First-principles data

CaCdPd (space group Pnma), r²SCAN meta-GGA geometry, axes labelled c, a, b from longest to shortest / r²SCAN+SOC + Boltzmann transport with a constant mean free path (remark: the same calculation in r2SCAN missed its lab check; a component's sign depends on the scattering that is assumed) / ordinary weak-field Hall coefficient at 295 K (negative if electron-like) (field along a): -0.638 ×10⁻¹⁰ m³/C / ordinary weak-field Hall coefficient at 295 K (negative if electron-like) (field along b): -2.91 ×10⁻¹⁰ m³/C / ordinary weak-field Hall coefficient at 295 K (negative if electron-like) (field along c): -1.38 ×10⁻¹⁰ m³/C / ordinary weak-field Hall coefficient at 295 K (negative if electron-like) (averaged over directions): -1.64 ×10⁻¹⁰ m³/C
SiIOCH3(ads) → CH3O(ads) + SiI(ads) on NbSi2(10-12) with Si termination / harmonic transition-state theory on r²SCAN+rVV10//rev-vdW-DF2 (remark: the same calculation in rev-vdW-DF2 missed its lab check on barriers; a pose with a barely broken bond is lower; the barrier may be too low, as DFT didn't follow the whole path) / log10 of the backward rate constant in s⁻¹ (300 °C, per site at unit coverages): 4.8
c-CH2CH2CH2CH2CH2CH/Mo(110) / rev-vdW-DF2 (remark: this method missed its lab check) / formation energy (against CH4(g) and H2(g)): 3.54 eV
otherwise clean Si(001)-2×1, band of the Ge-Si stretch of SiH bonded to Ge and two Si (mixed with the motion of the slab's own bonds; one mode per cell) at the reacting site after the step SiH2* → SiH* + H* (bridging neighbouring atoms of two dimers in one row (Si and Ge)), 2.4 nm² cell / r²SCAN+rVV10 (remark: the product may have lower forms) / mean length of the stretching bonds: 2.408 Å / Cartesian force constant between the bond's two atoms (along the bond): 6.0 eV/Å²
bilayer-stepped 4H-SiC(0001), otherwise H-saturated, reaction SiH4(g) → SiH3* + H* (dissociative adsorption; SiH3 goes to the C atom and H to the Si atom) at an atom of a step's edge and the lower terrace's nearest (bare C and bare Si), slab model with a 2.62 nm² lateral cell / RPBE//r²SCAN+rVV10 (remark: not checked against measurements) / adsorption energy before reaction (negative if bound): 0.13 eV / reaction energy (from the separated reactants to the product): -2.48 eV
interstitial hydrogen in amorphous indium gallium zinc oxide (In:Ga:Zn = 5:1:3), average of 7 sites, each surrounded by 1 In + 1 Zn / hybrid DFT (HSE06) (remark: a learned potential made the glass; probably too shallow; leaves out levels buried in the valence band) / filled Kohn-Sham level of H relative to the conduction band minimum (charge -1): -1.55 eV
diamond (C), Sc(C) center, defect charge +1, conc. 1E20 cm-3, temp. 300 K, relaxation-time approx., w/o free-carrier scattering / PBEsol (partly with r²SCAN force constants) + T-matrix and Boltzmann transport (remark: the same calculation in r2SCAN missed its lab check on dopants that give free carriers; rough, as its electronic state depends on the k-points; rough, as it relaxed to another structure than r2SCAN's; that move may be an artifact of one k-point; rough, as its distortion may be an artifact of one k-point) / phonon frequency (below which 50% of the heat is carried): 4.6 THz / phonon mean free path (below which 50% of the heat is carried): 1200 nm
Ni2SnZr2 (space group P4/mbm), r2SCAN-relaxed structure / DFT (PBEsol) / ballistic conductance per area (across the (001) plane): 0.714 ×10¹⁵ S/m² / ballistic conductance per area (across the (100) plane): 0.314 ×10¹⁵ S/m² / ballistic conductance per area (across the (110) plane): 0.300 ×10¹⁵ S/m² / ballistic conductance per area (across the (101) plane): 0.655 ×10¹⁵ S/m² / ballistic conductance per area (across the (111) plane): 0.610 ×10¹⁵ S/m²
α-quartz SiO2(10-10) with 7.6 vicinal silanols per nm², etch step (*O)3Si(OH) + HF(g) → (*O)3SiF + H2O(g) (HF replacing OH, with a neighbouring group of the surface as the proton's relay), simulation box with 1.31 nm² in-plane area / HSE06-D3(BJ)//r²SCAN+rVV10 with a ωB97M-V cluster correction (remark: r2SCAN+rVV10 missed its lab check on barriers; a higher saddle may lie on the way) / activation barrier (from the adsorbed state): 1.65 eV / transition-state energy (relative to the separated reactants): 1.02 eV / reverse barrier (from the adsorbed products): 1.39 eV / overall barrier (largest rise from any state to a later one, desorption included): 1.70 eV
a-InGaZnO4 (6.9 OH/nm²), reaction [C6H6N]* + MoO2Cl2 → Cl* + [C6H6N]MoO2Cl at a full inhibitor layer of aniline (bound by aniline + OH* → C6H6N* + H2O; 4.3 per nm²), 1.16 nm² of surface per supercell / r²SCAN+rVV10 (remark: not checked against measurements; one patch of a glass that a learned potential made; the slab has a lower form) / reaction energy (from the separated reactants to the adsorbed products): -0.92 eV / reaction energy (from the separated reactants to the separated products): -0.12 eV
unimolecular decomposition of GeHCl(g) to GeH(g) and Cl(g) / ωB97M-V//ωB97X-D3(BJ) (remark: not checked against measurements) / bond dissociation energy at 0 K: 4.03 eV
monoclinic HfO2 (space group P21/c), Ta(i) center, spin state with total moment 0 μB for defect charge +3 and 1 μB for defect charge +2 / DFT (r2SCAN) (remark: the spin is unsure; this method missed its lab check) / transition level above valence band (+3/+2): 2.58 eV / transition level below conduction band (+3/+2): 2.01 eV